Simulation summary

## short-circuited metal-ferroelectric-metal capacitor of P4mm PbZr0.5Ti0.5O3(001) with VO2-terminated SrVO3(001) as the metal, 17 cation planes thick, ending in PbO, ordered alloy, cubic perovskite SrVO3 strained to fit the film, abrupt single-domain model
RPBE on r2SCAN+rVV10 geometries results
remark: the same calculation in r2SCAN+rVV10 missed its lab check; sensitive to spin; a band edge is near the Fermi level in r2SCAN+rVV10, so carriers may spill into the film; includes any change in the interface's bonding
electron barrier with polarization pointing away from the electrode minus that with it pointing toward the electrode: 1.12 eV